DFT results

formula  space group  functional  result  experimental value
potassium carbide (KC₆)  P6₃/mmc  DFT-r2SCAN  density 2.17 g/cm³; cohesive energy 6.69 eV/atom; states at Fermi level 0.228 per eV per atom  -
NaHS₄  P1̄  r2SCAN+rVV10  density 2.03 g/cm³; cohesive energy 2.99 eV/atom  -
tungsten iridium carbide (W₄IrC₃)  P6̄m2  DFT-r2SCAN  density 17.24 g/cm³; energy above competing phases 37 meV/atom; cohesive energy 7.90 eV/atom; states at Fermi level 0.20 per eV per atom  -
orthorhombic Pd₂Sn  -  DFT-r2SCAN  density 10.92 g/cm³; energy above competing phases -12 meV/atom; cohesive energy 4.35 eV/atom; states at Fermi level 0.36 per eV per atom  density 11.08 g/cm³ (paolovite, calculated from cell, X-ray)
MnN4  I41/amd  DFT-r2SCAN  density 2.58 g/cm³; energy above competing phases 339 meV/atom; cohesive energy 4.37 eV/atom; states at Fermi level 0.21 per eV per atom  -
cobalt hafnium silicide (Co₂HfSi)  Pnma  DFT-r2SCAN  density 10.17 g/cm³; energy above competing phases 109 meV/atom; cohesive energy 5.65 eV/atom; states at Fermi level 0.62 per eV per atom  -
HfZr2N3  P-3m1  DFT-r2SCAN  density 9.36 g/cm³; energy above competing phases 40 meV/atom; cohesive energy 7.28 eV/atom; states at Fermi level 0.32 per eV per atom  -
phenacite (Be₂SiO₄)  -  DFT-r2SCAN  density 2.97 g/cm³; energy above competing phases -15 meV/atom; cohesive energy 6.39 eV/atom  density 2.96 g/cm³ (phenacite, 298 K, X-ray diffraction)
sinoite (Si₂ON₂)  -  DFT-r2SCAN  density 2.80 g/cm³; energy above competing phases -26 meV/atom; cohesive energy 6.18 eV/atom  density 2.84 g/cm³ (sinoite, calculated density)
lanthanum iron iridium oxide (La₁₆FeIr₇O₄₈)  P1̄  DFT-r2SCAN  density 6.97 g/cm³; energy above competing phases 6 meV/atom; cohesive energy 6.01 eV/atom  -
Ca5La2O8  Immm  DFT-r2SCAN  density 4.21 g/cm³; energy above competing phases 196 meV/atom; cohesive energy 5.91 eV/atom  -
aluminum tin oxide (Al₆SnO₁₁)  C2/m  DFT-r2SCAN  density 4.16 g/cm³; energy above competing phases 98 meV/atom; cohesive energy 6.08 eV/atom  -
Hf3Zr4TaC4N4  P63/mmc  DFT-r2SCAN  density 10.16 g/cm³; energy above competing phases 24 meV/atom; cohesive energy 7.70 eV/atom; states at Fermi level 0.25 per eV per atom  -
titanium tin tungsten oxide (Ti₄Sn₁₁WO₃₂)  Fmm2  r2SCANh  density 6.57 g/cm³; energy above competing phases 41 meV/atom  -
scandium magnesium nitride (Sc₆MgN₂)  P3̄m1  DFT-r2SCAN  density 3.20 g/cm³; energy above competing phases 27 meV/atom; cohesive energy 4.90 eV/atom; states at Fermi level 0.46 per eV per atom  -
Na₅O₂(OH)  Cmc2₁  r2SCAN+rVV10  density 2.31 g/cm³; energy above competing phases 29 meV/atom; cohesive energy 3.22 eV/atom  -
potassium zirconium platinum arsenide (KZr₂Pt₃As₃)  P3m1  DFT-r2SCAN  density 9.03 g/cm³; energy above competing phases 79 meV/atom; cohesive energy 5.10 eV/atom; states at Fermi level 0.32 per eV per atom  -
barium bismuth titanium oxide (BaBi₄Ti₄O₁₅)  P1  DFT-r2SCAN  density 7.26 g/cm³; energy above competing phases 6 meV/atom; cohesive energy 5.54 eV/atom  BaBi4Ti4O15 (bismuth layer structure): density 7.473 g/cm³ (theoretical (X-ray) density)
CsBaSb  Pnma  r2SCAN+rVV10  density 4.59 g/cm³; energy above competing phases -42 meV/atom; cohesive energy 2.95 eV/atom  -
EuCu11SiO4(PO4)3  Cm  DFT-r2SCAN  density 5.18 g/cm³; energy above competing phases 167 meV/atom; cohesive energy 4.74 eV/atom  -
ScMn6Ge6  P6/mmm  DFT-r2SCAN  density 7.32 g/cm³; energy above competing phases 3 meV/atom; cohesive energy 3.88 eV/atom; states at Fermi level 0.23 per eV per atom  -
Bi6O8Te  R-3  DFT-r2SCAN  density 7.75 g/cm³; energy above competing phases 30 meV/atom; cohesive energy 3.72 eV/atom  -
rhenium nitride (Re₃N)  P6₃/mmc  DFT-r2SCAN  density 19.43 g/cm³; cohesive energy 6.90 eV/atom; states at Fermi level 0.517 per eV per atom  -
In₄GeS₈  F4̄3m  DFT-r2SCAN  density 4.40 g/cm³; energy above competing phases 125 meV/atom; cohesive energy 3.41 eV/atom; states at Fermi level 0.12 per eV per atom  -
HgF2  P42/mnm  r2SCAN+rVV10  density 8.10 g/cm³; energy above competing phases 80 meV/atom; cohesive energy 2.42 eV/atom  HgF2 (Fm-3m): cohesive energy 2.25 eV per atom (heats of formation)
silver indium gallium selenide (Ag₂InGaSe₄)  I4̄  r2SCAN+rVV10  density 5.70 g/cm³; energy above competing phases 1 meV/atom; cohesive energy 3.35 eV/atom  -
potassium niobium oxide (K₄Nb₉O₁₆)  Fmm2  DFT (LDA)  density 5.46 g/cm³; energy above competing phases 53 meV/atom; states at Fermi level 0.25 per eV per atom  -
GeTe  I4/mmm  DFT-PBEsol  density 5.95 g/cm³; energy above competing phases 59 meV/atom  GeTe (R3m): density 6.2 g/cm³ (approximate)
nickel beryllium telluride (Ni₅Be₄Te)  P4/nmm  DFT-r2SCAN  density 6.67 g/cm³; cohesive energy 4.47 eV/atom; states at Fermi level 0.40 per eV per atom  -
Be₁₀AlCl₃F₂₀  C2  DFT-r2SCAN  density 1.94 g/cm³; energy above competing phases 38 meV/atom; cohesive energy 5.12 eV/atom  -
Ni12Cu4Zn6PbBi2  P4/mmm  DFT-r2SCAN  density 9.57 g/cm³; energy above competing phases 46 meV/atom; cohesive energy 3.58 eV/atom; states at Fermi level 0.54 per eV per atom  -
Sr₄Sm₄Ga₃AlO₁₆  Cm  rev-vdW-DF2  density 6.67 g/cm³; energy above competing phases 23 meV/atom  -